Simulation summary

[HSE06+SOC] In0.1875Al0.125Ga0.6875As/Al0.4375Ga0.5625As0.3125P0.6875 on GaAs(001): conduction-band edge of Al0.4375Ga0.5625As0.3125P0.6875 above that of In0.1875Al0.125Ga0.6875As = 0.124 eV, valence-band edge of In0.1875Al0.125Ga0.6875As above that of Al0.4375Ga0.5625As0.3125P0.6875 = 0.467 eV, computed bandgap of In0.1875Al0.125Ga0.6875As = 1.23 eV, computed bandgap of Al0.4375Ga0.5625As0.3125P0.6875 = 1.82 eV
[r2SCAN+rVV10] TaN(10-10) (P-6m2) on LaCuO2(01-12), fit 2: shortest distance across the interface = 2.09 angstrom, dipole potential step across the interface = 1.47 eV
[r2SCAN+rVV10 with HSE06 band edges] Fm-3m Cu(100) on P21/c ZnAs2(100) (remark: this method failed a lab check: a barrier's change between two metals on one substrate): φBn = 0.501 eV, φBp = 0.379 eV [measured: Cu on ZnAs2: Schottky barrier for holes 0.2 eV (single crystal, p-type, undoped)]
[r2SCAN+rVV10 with HSE06 band edges] SrSn(010) deposited on Ga3PO7(11-20), fit 2 (remark: this method failed a lab check: a barrier's change between two metals on one substrate): φBn = 1.11 eV, φBp = 4.36 eV
[r2SCAN+rVV10 with HSE06 band edges] Fm-3m CaO(100) on P-421m BaSe3(001): valence-band edge of CaO above that of BaSe3 = 0.853 eV, conduction-band edge of CaO above that of BaSe3 = 4.31 eV
[r2SCAN+rVV10] Mg(0001) on HfS2(0001) (remark: this method failed a lab check: work of separation): ideal work of separation = 0.584 J/m^2
[HSE06+SOC] GaAs0.25Sb0.75/AlAs0.25Sb0.75 on GaSb(001): conduction-band edge of AlAs0.25Sb0.75 above that of GaAs0.25Sb0.75 = 0.557 eV, valence-band edge of GaAs0.25Sb0.75 above that of AlAs0.25Sb0.75 = 0.499 eV, computed bandgap of GaAs0.25Sb0.75 = 0.325 eV, computed bandgap of AlAs0.25Sb0.75 = 1.38 eV
[r2SCAN+rVV10] I-42d AgAlS2(101) on Pnma CsPbBr3(010): ideal work of separation = 0.619 J/m^2, shortest distance across the interface = 2.36 angstrom, dipole potential step across the interface = 0.773 eV
[r2SCAN+rVV10] TaIr3(110) on Gd3NbO7(100), fit 2: shortest distance across the interface = 1.86 angstrom, dipole potential step across the interface = 2.10 eV
[r2SCAN+rVV10] R-3m Sr3V2O8(01-15) on I-42d CuGaSe2(103): ideal work of separation = 0.952 J/m^2, shortest distance across the interface = 1.94 angstrom, dipole potential step across the interface = -1.87 eV
[r2SCAN+rVV10 with HSE06 band edges] MnPt(101) deposited on BaSiO3(001) (remark: this method failed a lab check: a barrier's change between two metals on one substrate): φBn = 1.42 eV, φBp = 5.04 eV
[r2SCAN+rVV10] TiN(100) on Ti8C5(01-12): ideal work of separation = 4.52 J/m^2, shortest distance across the interface = 2.03 angstrom, work function of TiN minus that of Ti8C5 = -1.21 eV